{"compound": "bixbyite In2O3", "system": "bismuth at the indium position (Bi_In), In site, CN = 6 (O), d_avg = 2.19 Å, M = 0 μB (q = +2), 1 μB (q = +1), metastable at q = +2", "method": "DFT-r2SCAN", "remark": "such energies were too low in their lab check", "vertical absorption energy for exciting an electron from the defect at charge +1 to the conduction band [eV]": 1.54}
{"compound": "monoclinic ZrO2(-111) hydroxylated to 4.5 bridged OH groups/nm²", "system": "O atom (bonded to Mo; accepting an H bond from O) of intact adsorbed MoO2Cl2, coverage = 0.75/nm2", "method": "HSE06 ΔSCF on r2SCAN+rVV10 geometries", "remark": "not checked against measurements; a bond of the surface opens", "O 1s binding energy shift relative to O bonded to Mo in gas-phase MoO2Cl2 [eV]": -2.70}
{"compound": "a-SiO2 (4.1 OH/nm²)", "system": "reaction O-H* + MoOCl4 → O-MoOCl3* + HCl at a full inhibitor layer of (dimethylamino)trimethylsilane (bound by SiMe3(NMe2) + H* → SiC3H9* + C2H7N; 2.8 per nm²), less one molecule per cell,, 1.45 nm² supercell", "method": "optB88-vdW//r2SCAN+rVV10", "remark": "not checked against measurements; one patch of a glass that a learned potential made; the slab has a lower form", "transition-state energy referenced to the reactants at infinite separation [eV]": 0.20, "activation energy Ea referenced to the adsorbed state [eV]": 1.01, "TS energy on the inhibited surface relative to that on the uninhibited surface, each at its best site [eV]": 0.62, "adsorbed-product state energy with respect to the isolated reactants [eV]": -0.25, "energy of the separated products relative to the separated reactants [eV]": 0.05}
{"compound": "gas-phase reaction Ru(CO)4(PF3) → Ru(CO)4 + PF3", "method": "PBE0-D3(BJ)", "remark": "this method missed its lab check", "BDE at 298 K [kJ/mol]": 149.5, "ΔrS(298 K, 1 bar) [J/(mol K)]": 167}
{"compound": "C on Si's site near the interface of nitrided SiO2 on 4H-SiC(11-20)", "system": "6.8 Å into the 4H-SiC from interface 2, at a site bonded to 4 C, Fermi level at the VBM of 4H-SiC, against graphite and Si", "method": "DFT-HSE06", "remark": "one site in one model; not checked against measurements", "ΔHf (q = 0) [eV]": 3.73}
{"compound": "InGaZnO4", "space_group": "P2/m", "system": "Sn on In's site next to a vacancy of Ga, Ga and Zn ordered in rows, charge -1, spin 1/2, on the In site with 6 O at a mean 2.19 Å, about C1 symmetry, nucleus: In with 6 O at 2.13 to 2.31 Å, 4.82 Å from the atom with the most spin", "method": "r2SCAN on HSE06 geometries", "¹¹⁵In nuclear quadrupole coupling constant [MHz]": 208, "local spin population from Voronoi analysis [electrons]": 0.000}
{"compound": "BCl3 adsorbed on 4H-SiC(0001), with one OH on each top Si atom", "system": "coverage 1.02 per nm², intact", "method": "r2SCAN+rVV10", "remark": "not checked against measurements; an idealized termination", "adsorbate binding energy Eb (more negative = stronger binding) [eV]": -0.37}
{"compound": "nitrogen substituting for oxygen in amorphous indium gallium zinc oxide (In:Ga:Zn = 2:2:1)", "system": "O position with first-shell Ga at 1.83, 1.99 Å and In at 2.14 Å in the undefected host, EF at the CB minimum, (1/2)N2 and (1/2)O2 as energy references", "method": "HISS", "remark": "a learned potential made the glass; not checked against measurements, and a related check on crystals missed; a single hole may be bound too weakly; one site in one model", "charged-state formation energy (q = 0) [eV]": 4.52}
{"compound": "pair of neutral Cr and In atoms in vacuum", "system": "zero of energy at infinitely separated atoms, lowest electronic state obtained", "method": "scalar-relativistic CCSD(T)", "remark": "not checked against measurements", "V(r = 2.6 Å) [eV]": -1.051}
{"compound": "diamond cubic Si", "space_group": "Fd-3m", "system": "C on Si's site next to interstitial H, charge -1", "method": "DFT-r2SCAN", "remark": "such values missed their lab check; one k-point can split like atoms by about 0.3 eV; the frozen core may make Si's shifts 10 to 20% too large", "initial-state EB(defective) − EB(pristine) for Si 2p, averaged over 3 atoms 2.1 Å from the defect center [eV]": 0.18, "initial-state chemical shift of the silicon 2p binding energy for one atom 2.6 Å from the centre of the defect, referenced to the perfect lattice [eV]": -1.06, "initial-state EB(defective) − EB(pristine) for Si 2p, averaged over 4 atoms 3.7 Å from the defect center [eV]": -0.14, "silicon 2p initial-state chemical shift in binding energy, referenced to the perfect lattice and averaged over the 3 atoms in the lower-valued of 2 distinct sets lying 3.9 Å from the centre of the defect [eV]": -0.44, "mean Si 2p BE shift vs. defect-free bulk in the initial-state approximation (3 atoms 3.9 Å from the defect centre, higher-valued of 2 groups at this distance) [eV]": -0.31, "initial-state chemical shift of the silicon 2p binding energy for one atom 5.9 Å from the centre of the defect, referenced to the perfect lattice [eV]": -0.33}
{"compound": "monoclinic HfO2", "system": "missing oxygen atom (v_O), oxygen site having 4 hafnium neighbours, mean distance 2.20 Å, excess of spin-up over spin-down worth 1 μB at charge -1 and 2 μB at charge -2", "method": "DFT-r2SCAN", "remark": "the spin is unsure; one charge would lose its carrier to a band; from an extrapolated curve; such barriers missed their lab check, and real ones can be far lower", "ΔEb for electron capture, q = -1 (classical, from potential energy curves along the configuration coordinate) [eV]": 0.24, "nonradiative electron capture barrier in the Marcus approximation, charge state -1 before capture [eV]": 0.24}
{"compound": "sinoite (Si2N2O)", "system": "iron at the silicon position (Fe_Si), charge 0, spin 2, about C1 symmetry, nucleus: Si with 1 O at 1.61 Å and 3 N at 1.72 to 1.73 Å, 3.01 Å from the atom with the most spin", "method": "DD-PBE0 on HSE06 geometries", "remark": "the isotropic part lacks core polarization", "²⁹Si Fermi contact term [MHz]": -7.32, "axial component b of the ²⁹Si hyperfine tensor (A∥ = a + 2b) [MHz]": -0.72}
{"compound": "gas-phase reaction [ZnF2]2 → 2 ZnF2", "method": "a collision-limit estimate on r2SCAN-D4//PBE0-D3(BJ)", "remark": "not checked against measurements", "upper-limit estimate of log10(k∞ / s⁻¹) at T = 200 °C": 2.6, "upper-limit estimate of log10(k∞ / s⁻¹) at T = 300 °C": 5.0, "upper-limit estimate of log10(k∞ / s⁻¹) at T = 400 °C": 6.7}
{"compound": "C2H5 adsorbed on Co/Si-terminated CoSi(100)", "method": "rev-vdW-DF2", "shortest C-Si distance (adsorbate C, surface Si) [angstrom]": 1.95, "shortest H-Co distance (adsorbate H, surface Co) [angstrom]": 1.81, "d_max(C-H) within the adsorbate [angstrom]": 1.16, "C–C bond distance in the adsorbate [angstrom]": 1.53}
{"compound": "one Ar atom on free-standing pristine monolayer h-BN", "method": "r2SCAN+rVV10", "remark": "r2SCAN+rVV10 missed its lab check on the few such cases measured", "energy of the physisorbed state relative to the separated adsorbate and surface [eV]": -0.096}
{"compound": "second transition state in the aqueous cleavage of the Si-N bond of Si(OSi(OH)3)(OH)2-NHSiH3 (a cluster model of nitride with silica on it) by HF2⁻", "system": "3 further explicit waters, etchant at 1 mol/L, associative path; at this point: 2 H transfers", "method": "ωB97M-V/SMD//B3LYP-D4", "Wiberg bond order between the central Si and the leaving N": 0.61, "IAO net charge q(Si) of the central atom [e]": 1.87, "partial charge on the leaving nitrogen from intrinsic atomic orbital analysis [e]": -1.09}